Calculated properties

| Crystal | Symmetry | Case | Theory | Remark | Transition level above valence band (+1/0) [eV] | Transition level below conduction band (+1/0) [eV] | Transition level above valence band (0/-1) [eV] | Transition level below conduction band (0/-1) [eV] |
|---|---|---|---|---|---|---|---|---|
| SrCuTeF | P4/nmm | Tb on Sr's site | HSE06 hybrid DFT | 4f levels left out | 1.91 | 0.63 | 2.02 | 0.52 |